We ran r2SCAN on Cs2Mg(SeO4)2·6H2O (P21/c) and found that its electron effective mass is 0.63 m0.
We ran r2SCAN on orthorhombic MnCo₄Zn₂ (Cmmm) and found that its ε2 at 3 eV excluding the intraband (Drude) term is 15 and its ε2 at 5 eV excluding the intraband (Drude) term is 7.0.
When hexagonal BaHf₃N₄ (P6₃/mmc) is calculated with r2SCAN, the Ba 5p electron count per atom (filled states) is 5.8, the EF-referenced center of mass of the occupied Ba 5p partial DOS is -13.98 eV, the Hf 5d electron count per atom (filled states) is 2.2, the EF-referenced center of mass of the occupied Hf 5d partial DOS is -4.68 eV, the N 2p electron count per atom (filled states) is 4.2 and the EF-referenced center of mass of the occupied N 2p partial DOS is -4.76 eV.
When monoclinic Ag₃In₂(AsO₄)₃ (C2/c) is calculated with r2SCAN, the elastic stiffness constant C11 is 131 GPa, the elastic stiffness constant C12 is 53.7 GPa, the elastic stiffness constant C13 is 77.9 GPa, the elastic stiffness constant C22 is 132 GPa, the elastic stiffness constant C23 is 69.3 GPa and the elastic stiffness constant C33 is 169 GPa.